Li2Y2Ag [P4/nmm]
functional: DFT (PBE)
volume: 23.8 Å³/atom

Sr2CuO2Br2 [I4/mmm]
functional: hybrid DFT (HSE06)
calculated least direct gap: 3.36 eV

Rb₅Mn₆Sb₄As₂ [I4/mmm]
functional: DFT (PBE)
calculated band gap: 0.00 eV

Cs₃P₇ [P4₁]
functional: hybrid DFT (HSE06)
energy of formation: -0.48 eV/atom

NaMn4AsTe3 [P4mm]
functional: hybrid DFT (HSE06)
calculated least direct gap: 1.91 eV

Li2IrSn [F-43m]
functional: DFT (r2SCAN)
net moment: 0.00 μB/atom

CaYReH₆ [F4̄3m]
functional: DFT (r2SCAN)
energy of formation: -0.64 eV/atom

Pd₄CuHg₂Sn [Cmmm]
functional: DFT (r2SCAN)
shear modulus: 29 GPa
Young's modulus: 82 GPa

RbKAgF₆ [Cm]
functional: DFT (r2SCAN)
energy to give off F2: 1.40 eV per molecule

ScCoGa [Pnma]
functional: DFT (PBE)
bulk modulus: 116 GPa

Ti₂BS [R3̄m]
functional: DFT (r2SCAN)
shear modulus: 114 GPa
Young's modulus: 274 GPa

SrRhPdAs₂ [I4̄m2]
functional: DFT (r2SCAN)
density: 7.52 g/cm³
cohesive energy: 4.22 eV/atom
states at Fermi level: 0.68 per eV per atom

Ba2BiScO6 [Fm-3m]
functional: DD-r2SCANH with spin-orbit coupling
excess of the least direct gap over the band gap by DD-r2SCANH: 0.06 eV

HgNb₂S₄ [R3̄m]
functional: r2SCAN+rVV10
density: 5.90 g/cm³
energy above competing phases: 21 meV/atom
cohesive energy: 4.84 eV/atom
states at Fermi level: 0.68 per eV per atom

HfCuSiSb [P4/nmm]
functional: DFT (r2SCAN)
density: 9.01 g/cm³
cohesive energy: 4.70 eV/atom
states at Fermi level: 0.21 per eV per atom

Ni₄BeAs [Pmn2₁]
functional: DFT (r2SCAN)
density: 8.36 g/cm³
energy above competing phases: 34 meV/atom
cohesive energy: 4.46 eV/atom
states at Fermi level: 0.32 per eV per atom

Li₅Cu₃S₄ [Pm]
functional: DFT (r2SCAN)
electronic permittivity by r2SCAN: 6.27

perovskite sodium magnesium trifluoride [Pnma]
functional: DFT (r2SCAN)
shear modulus: 46.8 GPa
Young's modulus: 117 GPa
measured: shear modulus 46.7 GPa (perovskite, 298 K, Voigt-Reuss-Hill average)

PbBi₂O₆ [P3̄1m]
functional: hybrid DFT (HSE06)
calculated least direct gap: 1.81 eV

Li₂SnSe₃ [Imm2]
functional: r2SCAN+rVV10
density: 4.07 g/cm³
energy above competing phases: 7 meV/atom
cohesive energy: 3.41 eV/atom
measured: Li2SnSe3 (monoclinic): density 4.078 g/cm³ (single crystal, calculated from X-ray cell)

Cs₃HoO₃ [C2/m]
functional: DFT (r2SCAN)
remark: 4f moments left out
net moment: 0.00 μB/atom

manganese(II) orthogermanate (Mn₂GeO₄) [Fd3̄m]
functional: DFT (r2SCAN)
calculated least direct gap: 0.98 eV

RbNaS [P4/nmm]
functional: r2SCAN+rVV10
bulk modulus: 26 GPa

LuBiO3 [Pnma]
functional: r2SCAN+rVV10
volume: 14.2 Å³/atom

RhVO₄H [P2/m]
functional: DFT (r2SCAN)
volume: 8.8 Å³/atom

AuTeCl [P-3]
functional: r2SCAN+D4
exfoliation energy: 14.3 meV/Å²

NiHfN₂ [I4₁/amd]
functional: DFT (r2SCAN)
energy of formation: -1.02 eV/atom

Li₄HgAs₂ [Ima2]
functional: DFT (r2SCAN)
volume: 17.4 Å³/atom

Cs3CuS2 [R-3c]
functional: r2SCAN+rVV10
net moment: 0.00 μB/atom

tin niobate (SnNb₂O₆) [C2/c]
functional: r2SCAN+rVV10
density: 5.75 g/cm³
energy above competing phases: -31 meV/atom
cohesive energy: 6.43 eV/atom

LaGaGe [P6̄m2], ISPIN = 1
functional: DFT (r2SCAN)
energy of formation: -0.83 eV/atom

YPtGe [Pnma]
functional: DFT (r2SCAN)
lowest plasma frequency of any direction: 3.41 eV
highest plasma frequency of any direction: 4.88 eV
root-mean-square Fermi velocity: 5.53 10⁵ m/s
resistivity times mean free path: 18.0 10⁻¹⁶ Ω m²
resistivity times mean free path, along the best axis: 11.9 10⁻¹⁶ Ω m²
resistivity times mean free path, along the worst axis: 26.8 10⁻¹⁶ Ω m²